Simulation summary

Calculations on a regular Si-Si bond with added H and Cl near the interface of Si4O5N2 on Si(001) (1.0 Å into the Si from interface 1) with HSE06 (remark: one site in one model; one charge is only metastable; the defect moves or rebonds away from this site; this method missed its lab check) yield a transition level above valence band of Si (0/-2) of 1.88 eV.

Calculations on Zn at the Σ27 (115)[1-10] symmetric tilt grain boundary in fcc Cu (one solute atom per 1.00 nm²) with r2SCAN (remark: not checked against measurements) yield a free-surface segregation energy from a substitutional site in bulk Cu (negative if bound) (solute at its most stable site on either fracture surface) of -0.33 eV.